Simulation summary

Calculations on Rh on B's site in zinc-blende BP [F-43m] (in the growth that favours it most, with chemical potentials relative to the elements of -0.95 eV for Rh and -0.33 eV for B) with r²SCAN with HSE06 band edges (remark: the defect may not keep this charge in a larger cell; not checked against measurements) yield a defect formation energy ΔH<sub>D</sub>,q (q = -2, E<sub>F</sub> = E<sub>V</sub>) of 8.07 eV.

With HSE06 on r²SCAN geometries, we obtain for an O atom (bonded to 1 In and 2 Ga; 3.69 Å from the defect) at interstitial H (charge +1; as a hydroxyl; nearest metals In at 2.6 Å, In at 2.7 Å, Ga at 2.7 Å, In at 2.8 Å and In at 3.0 Å) in amorphous In-Ga-Zn oxide (In:Ga:Zn = 2:1:2) (remark: such values missed their lab check; a learned potential made the glass) a NQCC C_Q for ¹⁷O of 5.58 MHz.

With hybrid DFT (HSE06), we obtain for the F<sub>O</sub>–C<sub>Si</sub> center in α-quartz silicon dioxide [No. 154] (total spin moment of 0 μB in the +1 charge state and 1 μB in the 0 charge state, with a metastable structure in the 0 charge state) a trap level E<sub>t</sub> − E<sub>v</sub> (+1/0) of 5.18 eV and a trap depth E<sub>c</sub> − E<sub>t</sub> (+1/0) of 2.64 eV.

With r²SCAN+rVV10, we obtain for Ca/Sn co-doped rocksalt GaN with 12.5% Ca and 12.5% Sn on the cation sites (0 GPa, Ga<sub>36</sub>Ca<sub>6</sub>Sn<sub>6</sub>N<sub>48</sub> quasirandom supercell, single configuration) an average Bader charge per Ga atom of 1.66 e, an average Bader charge per Sn atom of 2.13 e, an average Bader charge per Ca atom of 1.46 e and an average Bader charge per N atom of -1.69 e.

Calculations on an O vacancy near the interface of Al2SiO5 on GaN(0001) (0.8 Å into the amorphous Al2SiO5 from interface 1, the Ga face, (0001), of GaN against Al2SiO5, at a site bonded to 2 Al + 1 Ga) with DFT (r2SCAN) (remark: one site in one model; a lower structure may be missing; the same calculation in HSE06 missed its lab check) yield an ε(+2/+1) − E<sub>VBM</sub>, GaN of 1.81 eV.

Calculations on Hf on Si's site next to a vacancy of N in beta-Si3N4 [P63/m] (in its lowest form at each charge) with DFT (r2SCAN) (remark: the supercell may bias an open shell's anisotropy; not checked against measurements) yield an algebraically smallest eigenvalue of P<sub>ij</sub>, the elastic dipole tensor, in the 0 charge state (positive if the crystal expands) of 9.2 eV, a median of the three elastic dipole tensor eigenvalues for the defect with charge 0 (positive when the crystal tends to expand) of 10.7 eV and a highest principal component of the elastic dipole tensor, P<sub>max</sub> (charge state 0, positive for expansion of the host) of 11.7 eV.

With DFT (r2SCAN), we obtain for the N<sub>O</sub>–F<sub>O</sub> center in tetragonal germanium oxide (charge 0, C2v symmetry, atom: the defect's F, with 3 Ge as neighbours) a largest eigenvalue of the on-site force-constant matrix (all other atoms held fixed) of 14.5 eV/Å², a self-force constant along the middle principal axis with the rest of the lattice frozen of 7.06 eV/Å² and a self-force constant along the softest principal axis with the rest of the lattice frozen of 4.70 eV/Å².

With transition-state theory on r²SCAN+rVV10, we obtain for a single Ni adatom at a B step (with a triangular microfacet) of Ir(111) (remark: this method missed its lab check on barriers; the search for paths was incomplete; a saddle lies slightly off the traced path; the prefactor is assumed, and may be tenfold off) a frequency per pathway of exchange descent at the step edge at 25 °C of 0.00064 s⁻¹, a frequency per pathway of exchange descent at the step edge at 100 °C of 0.89 s⁻¹, a frequency per pathway of exchange descent at the step edge at 250 °C of 3400 s⁻¹ and a frequency per pathway of exchange descent at the step edge at 400 °C of 330000 s⁻¹.